Computed values

[HSE06] YScAg4 (space group #123), hafnium replacing yttrium (Hf_Y), 1 in every 4 substituted: average DOS within approximately ±0.4 eV of the Fermi level = 0.321 states/eV per atom
[OFR2] Ti5Rh3 (space group #229): average DOS within approximately ±0.4 eV of the Fermi level = 1.088 states/eV per atom
[r2SCAN] chromium metal (space group #229), substitutional rhenium atom (Re_Cr), 1 in every 32 substituted (remark: doubtful): average DOS within approximately ±0.4 eV of the Fermi level = 0.263 states/eV per atom, spin polarization ratio near the Fermi energy = 13.92 %, total magnetic moment per cell = 0.344 μB, highest spin moment of any atom = 2.562 μB
[r2SCAN] SrAg2GaSn (space group #107), neutral antisite gallium on the silver sublattice (Ga_Ag), 25 atoms per supercell: average DOS within approximately ±0.4 eV of the Fermi level = 0.368 states/eV per atom
[GAM] Ca4MgAu (space group F-43m): average DOS within approximately ±0.4 eV of the Fermi level = 0.885 states/eV per atom
[LDA] ScAsTe (space group #129): average DOS within approximately ±0.4 eV of the Fermi level = 0.309 states/eV per atom
[PBEsol] Ba4Au3Zn (space group #25), gallium replacing zinc (Ga_Zn), 1 in every 4 substituted: average DOS within approximately ±0.4 eV of the Fermi level = 0.732 states/eV per atom
[r2SCAN] PtAg3 (space group P-6m2), Pd substituting for Pt, 1 in 9: average DOS within approximately ±0.4 eV of the Fermi level = 0.320 states/eV per atom
[LAK] scandium monosilicide (space group #62), gallium replacing silicon (Ga_Si), 1 in every 16 substituted: average DOS within approximately ±0.4 eV of the Fermi level = 0.458 states/eV per atom
[r2SCAN] Sr2IrRhO8 (space group C2): average DOS within approximately ±0.4 eV of the Fermi level = 0.766 states/eV per atom, E_mix (ref. SrIrO4 and SrRhO4, both C2/c) = 14.87 meV/atom
[r2SCAN] Sr2MgRh4Ge3 (space group C222): average DOS within approximately ±0.4 eV of the Fermi level = 0.408 states/eV per atom
[optB86b-vdW] MgCu2O4 (space group #74), nitrogen replacing oxygen (N_O) (next to 2 Cu and 2 Mg), 12.5% N doping (remark: doubtful: the run may have ended in a false, metastable or unconverged electronic or spin state): average DOS within approximately ±0.4 eV of the Fermi level = 0.779 states/eV per atom, total magnetic moment per cell = 0.000 μB, highest spin moment of any atom = 0.000 μB
[SOGGA] Sc2Te (space group I4/mmm), neutral Sc-on-Te antisite, 30-atom cell: average DOS within approximately ±0.4 eV of the Fermi level = 1.040 states/eV per atom
[r2SCAN] L12 VRh3, titanium replacing vanadium (Ti_V), 12.5% Ti doping: average DOS within approximately ±0.4 eV of the Fermi level = 0.668 states/eV per atom
[PBEsol] HfZrTiNi4As2P2 (space group Pm) (remark: doubtful: the average over energy may be far from the value at the Fermi level itself, and can even change the other way): average DOS within approximately ±0.4 eV of the Fermi level = 0.386 states/eV per atom
[OFR2] Ir6Te3S (space group #146): average DOS within approximately ±0.4 eV of the Fermi level = 0.756 states/eV per atom
[r2SCAN] tetragonal cesium superoxide, rubidium replacing cesium (Rb_Cs), 1 in every 8 substituted: average DOS within approximately ±0.4 eV of the Fermi level = 1.482 states/eV per atom
[TM] HfCu8In3 (space group #156): average DOS within approximately ±0.4 eV of the Fermi level = 0.333 states/eV per atom
[HISS] BaAu4In6 (space group #187), lead replacing indium (Pb_In) (11-fold site), 1 in every 18 substituted (remark: doubtful): average DOS within approximately ±0.4 eV of the Fermi level = 0.337 states/eV per atom
[TM] Mo3Ru (space group #223), neutral antisite molybdenum on the ruthenium sublattice (Mo_Ru), 32 atoms per supercell: average DOS within approximately ±0.4 eV of the Fermi level = 1.020 states/eV per atom
[HSE06] AgInSe2 (space group R-3m), Zn substituting for In, 1 in 7: average DOS within approximately ±0.4 eV of the Fermi level = 0.294 states/eV per atom
[HSE06] Zr6FeBi2 (space group #157), neutral antisite zirconium on the bismuth sublattice (Zr_Bi), 27 atoms per supercell: average DOS within approximately ±0.4 eV of the Fermi level = 0.717 states/eV per atom
[r2SCAN] TaNiRh (space group #5) (remark: doubtful): average DOS within approximately ±0.4 eV of the Fermi level = 0.538 states/eV per atom
[rev-vdW-DF2] Ti6IrPd (space group #200), neutral vacant palladium site (Va_Pd), 32 atoms per supercell: average DOS within approximately ±0.4 eV of the Fermi level = 1.451 states/eV per atom
[r2SCAN] La2Rh4NiAs3 (space group #21), lead replacing arsenic (Pb_As) (4-fold site), 1 in every 9 substituted: average DOS within approximately ±0.4 eV of the Fermi level = 0.734 states/eV per atom, spin polarization ratio near the Fermi energy = -15.56 %, total magnetic moment per cell = 2.284 μB, highest spin moment of any atom = 0.602 μB
[HSE06] LaPd4P2 (space group #136): average DOS within approximately ±0.4 eV of the Fermi level = 0.413 states/eV per atom
[r2SCAN] TaNbMoP3 (space group #38), neutral antisite molybdenum on the tantalum sublattice (Mo_Ta), 30 atoms per supercell: average DOS within approximately ±0.4 eV of the Fermi level = 0.330 states/eV per atom
[HSE06] MgLa2CoC (space group P4/mmm): average DOS within approximately ±0.4 eV of the Fermi level = 0.515 states/eV per atom
[HSE06] Y8Pt3PSe4 (space group #166): average DOS within approximately ±0.4 eV of the Fermi level = 0.537 states/eV per atom
[BEEF-vdW] Mn2Cr3WB8 (space group #5): average DOS within approximately ±0.4 eV of the Fermi level = 0.599 states/eV per atom, spin polarization ratio near the Fermi energy = -1.94 %, highest spin moment of any atom = 1.527 μB
[r2SCAN] Ta7Ge (space group #69): average DOS within approximately ±0.4 eV of the Fermi level = 0.892 states/eV per atom
[LDA] Pt3Se4Te2 (space group R3), Br substituting for Te (site 2 of 2), 1 in 8: average DOS within approximately ±0.4 eV of the Fermi level = 0.362 states/eV per atom